DFT results

We ran r2SCAN+D3(BJ) on vanadium pentasulfide (V$_{2}$S$_{5}$) (Pmmn, no. 59) and found that its median optical transition energy E$_{med}$ is 2.576 eV. We ran DFT (PBEsol) on K$_{2}$SrPbSn$_{2}$O$_{7}$ (P3, no. 143) and found that its median optical transition energy E$_{med}$ is 6.753 eV and its orientationally averaged effective hole mass (harmonic average) is 4.637 m_0. We ran DFT (PBEsol) on BaCaAl4O8 (Pm) (-2.25% biaxial strain in the (100) plane, other dimensions held) and found that its median optical transition energy E$_{med}$ is 11.41 eV, its E$_{strain}$ is 13.08 meV atom⁻¹ and its ⟨σ$_{∥}$⟩ (tension positive) is -8.395 GPa. We ran r2SCAN meta-GGA on Pb$_{3}$Te$_{2}$Br$_{2}$ (C2/m, no. 12) ((001)-plane biaxial strain: +0.75%) and found that its median optical transition energy E$_{med}$ is 3.337 eV, its E$_{strain}$ is 0.608 meV atom⁻¹ and its ⟨σ$_{∥}$⟩ (tension positive) is 0.373 GPa.